First-principles data

We ran DFT-r2SCAN on Si: the Si(001) surface with 1 B, 1 P and 3 H added, and 1 Si removed, structure 94e8c1 and found that its energy difference ΔE with respect to the starting configuration is -0.29 eV. We ran PBEsol on HfO2: polar orthorhombic HfO2 with 1 Al, 1 La and 1 O added, and 2 Hf removed, in charge state −2, structure 05d724 and found that its energy difference ΔE with respect to the starting configuration is -0.13 eV.